Calculated properties

crystal & symmetry & system & theory & remark & result \\
\hline
diffusion of the interstitial F in bulk θ-CuAl2 & - & - & RPBE & the same calculation in r2SCAN missed its lab check & migration barrier 0.27 eV \\
diffusion of the interstitial O along the (211) twin boundary in C11b MoSi2 & - & - & PBEsol & not checked against measurements & migration barrier (along [1-20]) 1.09 eV; migration barrier (along [21-5]) 1.09 eV; migration barrier in the easiest direction minus the bulk's 0.21 eV; migration barrier in the easiest direction minus the bulk's, plus the segregation energy -1.66 eV \\
trinickel silicide (Ni$_3$Si) & Pm$\bar{3}$m & aluminum diffusing by the vacancy mechanism, on Ni's site, paired with a vacancy of Ni & RPBE on r2SCAN geometries & not checked against measurements; an upper bound; activation energies built on it missed their lab check & migration barrier (in all three dimensions) 0.88 eV; top of the highest hop in which the guest moves (above the lowest guest-vacancy pair) 0.70 eV \\
diffusion of the pair of substitutional Si and a vacancy on Ti sites along the Σ13 (510)[001] symmetric tilt grain boundary in rock-salt TiN & - & - & PBEsol & not checked against measurements; not relaxed in its magnetic state & migration barrier (along [001]) 2.44 eV; migration barrier in the easiest direction minus the bulk's -1.53 eV; migration barrier in the easiest direction minus the bulk's, plus the segregation energy -2.73 eV \\
zirconium disilicide (ZrSi$_2$) & Cmcm & rhodium diffusing by the vacancy mechanism, on Si's site, paired with a vacancy of Si, axes c < a < b & r2SCAN & not checked against measurements; activation energies built on it missed their lab check & migration barrier (within the (010) plane) 1.46 eV; upper bound on the migration barrier (in all three dimensions) 1.75 eV; top of the highest hop in which the guest moves (above the lowest guest-vacancy pair) 1.46 eV \\
nickel disilicide (NiSi$_2$) & Fm$\bar{3}$m & copper diffusing by the vacancy mechanism, on Ni's site, paired with a vacancy of Ni & r2SCAN & not checked against measurements; an upper bound; activation energies built on it missed their lab check & migration barrier (in all three dimensions) 3.42 eV; top of the highest hop in which the guest moves (above the lowest guest-vacancy pair) 2.67 eV \\
magnesium oxide (MgO) & - & $\mathrm{Sn_{i}}$ diffusion, path: the lowest for long-range travel, charge +4 & HSE06 & not checked against measurements & migration barrier 3.32 eV; migration volume (positive if pressure raises the barrier) 9.4 Å³; slope of the migration barrier with tensile biaxial strain in the (001) plane (minimum over orientations) -512 meV/%; slope of the migration barrier with tensile biaxial strain in the (001) plane (maximum over orientations) 55 meV/%; slope of the migration barrier with tensile strain under uniaxial stress along [110] (minimum over orientations) -290 meV/%; slope of the migration barrier with tensile strain under uniaxial stress along [110] (maximum over orientations) 35 meV/% \\
rhombohedral LAO & R$\bar{3}$c & $\mathrm{P_{i}}$ diffusion, path: the lowest for long-range travel, charge -1 & HSE06 & depends on the cell's size; not checked against measurements & migration barrier 1.23 eV \\
niobium diboride (NbB$_2$) & P6/mmm & hafnium diffusing by the vacancy mechanism, on Nb's site, paired with a vacancy of Nb & optB86b-vdW on r2SCAN geometries & not checked against measurements; activation energies built on it missed their lab check & migration barrier (within the (001) plane) 6.21 eV; upper bound on the migration barrier (in all three dimensions) 9.31 eV; top of the highest hop in which the guest moves (above the lowest guest-vacancy pair) 6.21 eV \\
purple plague (AuAl$_2$) & Fm$\bar{3}$m & beryllium diffusing by the vacancy mechanism, on Al's site, paired with a vacancy of Al & r2SCAN & not checked against measurements; activation energies built on it missed their lab check & migration barrier (in all three dimensions) 1.14 eV; top of the highest hop in which the guest moves (above the lowest guest-vacancy pair) 1.14 eV \\
zircon-type ZrSiO$_4$ & - & $\mathrm{Ni_{i}}$ diffusion, path: the lowest for long-range travel along one line, charge +2 & r2SCAN & not checked against measurements & migration barrier 0.78 eV; migration volume (positive if pressure raises the barrier) 2.5 Å³ \\
diniobium nitride (Nb$_2$N) & P$\bar{3}$1m & indium diffusing by the vacancy mechanism, on Nb's site, paired with a vacancy of Nb & RPBE on r2SCAN geometries & not checked against measurements; activation energies built on it missed their lab check & migration barrier (within the (001) plane) 3.19 eV; upper bound on the migration barrier (in all three dimensions) 3.61 eV; top of the highest hop in which the guest moves (above the lowest guest-vacancy pair) 0.84 eV \\
m-zirconium dioxide & - & $\mathrm{Ag_{i}}$ diffusion, path: the lowest for long-range travel, charge +2 & HSE06 & not checked against measurements & migration barrier 2.66 eV \\
fluorite calcium fluoride & - & $\mathrm{B_{i}}$ diffusion, path: the lowest for long-range travel, charge -1 & HSE06 & not checked against measurements & migration barrier 1.17 eV \\
AlSc & Pm$\bar{3}$m & tantalum diffusing by the vacancy mechanism, on Al's site, paired with a vacancy of Al & PBEsol on r2SCAN geometries & not checked against measurements; the whole cell distorts, so it may depend on the cell's size; an upper bound; activation energies built on it missed their lab check & migration barrier (in all three dimensions) 2.73 eV; top of the highest hop in which the guest moves (above the lowest guest-vacancy pair) 2.20 eV \\
cubic scandia & Ia$\bar{3}$ & $\mathrm{Co_{i}}$ diffusion, path: the lowest for long-range travel, charge +1 & PBEsol & not checked against measurements & migration barrier 1.46 eV; migration volume (positive if pressure raises the barrier) 3.9 Å³ \\
diffusion of the pair of substitutional Mo and a vacancy on Ti sites in bulk C54 TiSi2 & - & - & PBEsol & not checked against measurements & migration barrier 5.19 eV \\
zirconium (Zr) & P6$_3$/mmc & indium diffusing by the vacancy mechanism, on Zr's site, paired with a vacancy of Zr & RPBE on r2SCAN geometries & not checked against measurements & migration barrier (within the (001) plane) 0.74 eV; upper bound on the migration barrier (in all three dimensions) 0.82 eV; top of the highest hop in which the guest moves (above the lowest guest-vacancy pair) 0.72 eV; solute-vacancy binding energy (positive if they attract) 0.05 eV \\
zirconium diboride (ZrB$_2$) & P6/mmm & tantalum diffusing by the vacancy mechanism, on Zr's site, paired with a vacancy of Zr & PBEsol on r2SCAN geometries & not checked against measurements; activation energies built on it missed their lab check & migration barrier (within the (001) plane) 7.12 eV; upper bound on the migration barrier (in all three dimensions) 8.57 eV; top of the highest hop in which the guest moves (above the lowest guest-vacancy pair) 7.12 eV \\
diffusion of the pair of substitutional Zr and a vacancy on Ru sites along the Σ3 (111)[1-10] symmetric tilt grain boundary in CsCl-type RuAl & - & - & RPBE & not checked against measurements; the defect's lowest form includes an antisite, and might come apart & migration barrier (along [1-10]) 2.84 eV; migration barrier (along [11-2]) 2.84 eV; migration barrier in the easiest direction minus the bulk's 0.51 eV; migration barrier in the easiest direction minus the bulk's, plus the segregation energy -0.78 eV \\
zirconium nitride (ZrN) & Fm$\bar{3}$m & rhodium diffusing by the vacancy mechanism, on Zr's site, paired with a vacancy of Zr & RPBE on r2SCAN geometries & not checked against measurements; activation energies built on it missed their lab check & migration barrier (in all three dimensions) 2.36 eV; top of the highest hop in which the guest moves (above the lowest guest-vacancy pair) 2.36 eV \\
tungsten (W) & Im$\bar{3}$m & bismuth diffusing by the vacancy mechanism, on W's site, paired with a vacancy of W & r2SCAN & not checked against measurements & migration barrier (in all three dimensions) 2.66 eV; top of the highest hop in which the guest moves (above the lowest guest-vacancy pair) 0.31 eV; solute-vacancy binding energy (positive if they attract) 1.44 eV \\
zinc blende boron nitride & - & $\mathrm{Au_{i}}$ diffusion, path: the lowest for long-range travel, charge +1 & HSE06 & not checked against measurements & migration barrier 3.76 eV; migration volume (positive if pressure raises the barrier) 2.5 Å³; slope of the migration barrier with tensile biaxial strain in the (001) plane (minimum over orientations) -122 meV/%; slope of the migration barrier with tensile biaxial strain in the (001) plane (maximum over orientations) -71 meV/%; slope of the migration barrier with tensile strain under uniaxial stress along [110] (minimum over orientations) -311 meV/%; slope of the migration barrier with tensile strain under uniaxial stress along [110] (maximum over orientations) 239 meV/% \\
Ni2Si & Pnma & Ta migration by the vacancy mechanism, on Ni's site, paired with a vacancy of Ni, axes b < a < c & r2SCAN & not checked against measurements; activation energies built on it missed their lab check & migration barrier (along [010]) 1.80 eV; upper bound on the migration barrier (in all three dimensions) 2.23 eV; top of the highest hop in which the guest moves (above the lowest guest-vacancy pair) 1.45 eV \\